DFT results

| crystal | symmetry | system | method | specific surface energy [J/m²] |
|---|---|---|---|---|
| orthorhombic perovskite CaZrO<sub>3</sub> | - | (101) slab | DFT-r2SCAN | 1.35 |
| Nb3GaC2 | P63/mmc | (10-12) surface | DFT-r2SCAN | 2.30 |
| La<sub>4</sub>Sb<sub>2</sub>O | I4/mmm, No. 139 | (112) slab | r²SCAN+rVV10 | 0.85 |
| Y12Cu5Sb | Immm | (110) surface | DFT-PBEsol | 1.07 |
| barium tin sulfide (Ba<sub>2</sub>Sn<sub>3</sub>S<sub>8</sub>) | C2/m, No. 12 | (110) slab | DFT-r2SCAN | 0.31 |
| Mn<sub>2</sub>Co<sub>3</sub>Al intermetallic | Cmmm, No. 65 | (110) slab | RPBE | 2.35 |
| Ge<sub>3</sub>Te<sub>4</sub> | R-3m, No. 166 | (0001) slab | r²SCAN+D4 | 0.15 |
| terbium magnesium germanide (Tb<sub>2</sub>MgGe<sub>2</sub>) | P4/mbm, No. 127 | (201) slab | DFT-r2SCAN | 1.27 |